formula & symmetry & case & theory & remark & result \\
\hline
4H-SiC & P63mc & Hg on Si's site, 4H polytype, charge 0, spin 1, on the hexagonal site of Si, about Cs symmetry, nucleus: C with 3 Si at 1.84 to 1.86 Å and 1 Hg at 2.19 Å, 3.54 Å from the atom with the most spin, mean of 2 alike & PBEsol on HSE06 geometries & - & isotropic ¹³C hyperfine coupling constant 10.6 MHz; b(¹³C) (where A∥ = a + 2b) 13.1 MHz; integrated spin magnetization in the atom's Voronoi volume 0.304 electrons \\
Si$_{2}$H$_{6}$* dissociation into SiH$_{3}$SiH$_{2}$* and H* on the Si-terminated (112) surface of tetragonal WSi$_{2}$ with 12.9 preadsorbed O atoms per nm² & - & A = 1.24 nm² & r2SCAN+rVV10//rev-vdW-DF2 & not checked against measurements; the surface itself rearranges; may include a further rebuilding of the surface & energy change of the surface reaction, each species adsorbed on its own -0.30 eV \\
zinc cluster (n = 4) on a bare RuAl(110) substrate & - & unreacted on the surface & RPBE & the same calculation in r2SCAN+rVV10 missed its lab check; a larger cell may hold a lower, longer shape & energy difference between heaped or upright and flat-lying structures (former minus latter) 0.60 eV \\
α-quartz germania & - & Zn on the Ge site (Zn$_{\mathrm{Ge}}$) & HSE06 & - & classical activation energy for non-radiative electron capture by a centre of charge -1 0.33 eV; emission peak energy for radiative electron capture in charge state -1 1.32 eV \\
Ir(Me-amd)(CO) + CH$_{3}$OH → IrH(Me-amd)(CH$_{3}$O)(CO) (oxidative addition, gas phase) & - & Me-amd: N,N'-dimethylacetamidinate & PW6B95-D3(BJ)//ωB97X-D3(BJ) & the same calculation in ωB97M-V missed its lab check on transition metals' reaction enthalpies & H(products) − H(reactants) at 298 K -119.9 kJ/mol \\
TiTaN2 & I41/amd & Si migration by the vacancy mechanism, an ordered alloy, on N's site, paired with a vacancy of N & optB86b-vdW on r2SCAN geometries & not checked against measurements & impurity–vacancy binding energy (positive if attractive) 0.61 eV \\
Si$_{52}$N$_{56}$H$_{16}$ supercell representing Si-rich amorphous SiN:H with 13 at% H & - & one H2 molecule, at one cell's bottleneck, in a ring of 7 Si and 6 N atoms, centred 1.87 Å from the nearest atom of the undisturbed glass, closest contact H to Si 1.97 Å & r2SCAN+rVV10 & not checked against measurements; the glass is a bond-switching model & permeation energy barrier ΔE$_{perm}$ (top of the easiest pathway through the glass, with the free gas as zero) 1.59 eV; overall diffusion barrier along the optimal minimum-energy path (MEP) through the glass, referenced to the lowest-energy site 1.57 eV; zero-point energy correction to the permeation barrier 0.15 eV \\
amorphous Ga-Zn oxide (Ga:Zn = 1:1) & - & O atom (bonded to 1 Ga and 3 Zn; 3.35 Å from the defect) at interstitial H (charge -1; as a hydroxyl; nearest metals Zn at 2.3 Å, Zn at 2.5 Å, Zn at 2.6 Å, Zn at 2.6 Å and Ga at 2.8 Å) & LAK on r2SCAN geometries & such values missed their lab check; a learned potential made the glass; metals trap two of the electrons & ¹⁷O NMR quadrupolar coupling parameter C_Q 4.41 MHz \\
amorphous InGaZnO4 (cooled at 270 K/ps) & - & O atom (neighbours Ga at 1.85 Å (which has 4 O), Ga at 1.85 Å (4 O), In at 2.26 Å (5 O); 2.37 Å from the defect) at an O vacancy (charge +2; the missing O was bonded to 2 Ga and 1 Zn; nearest metals Ga at 2.1 Å, Ga at 2.7 Å, Zn at 2.7 Å, Ga at 3.4 Å and Zn at 3.9 Å), 1 eV broadening, energy scale calibrated to ZnO's measured peak & r2SCAN with half a core hole & not checked against measurements; a learned potential made the glass & peak absorption cross section at the oxygen K edge (1st peak out of 3) 1.19 Mb; absolute height of the 2nd of 3 peaks in the oxygen K-edge absorption spectrum 0.75 Mb; peak absorption cross section σ$_{peak}$ at the oxygen K edge (3rd peak out of 3) 0.50 Mb \\
extra In atom at an interstitial site near the amorphous Al$_{2}$O$_{3}$/amorphous InGaZn$_{4}$O$_{7}$ interface & - & 4.6 Å into the amorphous Al2O3 from interface 1, bonded to 5 O at charge +3, bonded to 1 Al + 3 O at charge +1, Fermi level at the VBM of amorphous InGaZn4O7, against tetragonal In & HSE06 & one site in one model; includes a wider rearrangement of the stack; not converged with the cell's size; a hybrid's energy for a metal is a doubtful reference; not checked against measurements & formation energy (q = +3) -6.47 eV \\
a-InZnO (In:Zn = 1:5) & - & O atom (bonded to 2 In and 2 Zn; 3.59 Å from the defect) at interstitial H (charge -1; as a hydroxyl; nearest metals Zn at 2.5 Å, Zn at 2.5 Å, Zn at 2.6 Å, Zn at 2.7 Å and In at 2.9 Å) & r2SCAN & such values missed their lab check; a learned potential made the glass; it may ionize in a larger cell; metals trap two of the electrons, and in HSE06 such forms are almost never as stable as charge +1; includes a lasting rearrangement of the glass & ¹⁷O NMR quadrupolar coupling parameter C_Q 2.75 MHz; η$_{Q}$ 0.34 \\
monoclinic hafnia & - & Cu–La complex (Cu$_{\mathrm{i}}$–La$_{\mathrm{Hf}}$), charge -1, spin 1/2, about C1 symmetry, nucleus: O with 1 Cu at 1.94 Å, 2 Hf at 2.09 to 2.10 Å and 1 La at 2.42 Å, 1.94 Å from the atom with the most spin & r2SCAN on HSE06 geometries & this charge is never the stable one & quadrupolar coupling constant χ of oxygen-17 3.16 MHz; integrated spin magnetization in the atom's Voronoi volume 0.082 electrons \\
P diffusion along the coincidence interface of Mo(001) with TiN(001) & - & 8:9 lattice match, 45° rotation, strains of -0.7% and -0.7% in TiN & r2SCAN & this method missed its lab check; an idealized interface & P_Mo–V_Mo pair migration barrier along [010] 2.50 eV; P_Mo–V_Mo pair migration barrier along [-100] 2.50 eV; P interstitial(cy) migration barrier along [010] 2.00 eV; P interstitial(cy) migration barrier along [-100] 2.00 eV \\
Ta(110) with 0.8 F per nm² on its terrace & - & etch step *TaF + *F → TaF2(g) (the Ta is an adatom, and takes F from the terrace), 1.23 nm² cell & r2SCAN+rVV10 & not checked against measurements; a higher saddle may lie on the way; the open-shell product is less sure & overall energy barrier, desorption included (largest energy rise from any state to any later state) 5.32 eV \\
reaction SiH3CH3* → SiH2CH3* + H* on Si-terminated IrSi(011) (axes b < a < c) precovered with 8.9 CH3 per nm² & - & A = 1.57 nm² & RPBE//rev-vdW-DF2 & the layer has a lower arrangement that the search missed; counts from the reactant's rearranged layer; the top may be too high, as its layer is in a higher form than the reactant's; the clean surface's value is doubtful & transition-state energy relative to that on the clean surface, both referenced to the gas phase 2.88 eV \\
a-InZnO (In:Zn = 1:2) & - & O atom (bonded to 2 In and 3 Zn; 3.57 Å from the defect) at interstitial H (charge -1; as a hydroxyl; nearest metals Zn at 2.4 Å, Zn at 2.4 Å, Zn at 2.4 Å, Zn at 2.4 Å and In at 2.5 Å) & r2SCAN & not checked against measurements; a learned potential made the glass; it may ionize in a larger cell; metals trap two of the electrons, and in HSE06 such forms are almost never as stable as charge +1; without the cell's charged background, about 0.2 eV higher per unit of positive charge; with the core hole its sign may differ & initial-state contribution to the O 1s binding energy shift from the average over O atoms in the defect-free film -0.07 eV; initial-state oxygen 1s core-electron binding energy minus that of the same atom without the defect 0.04 eV \\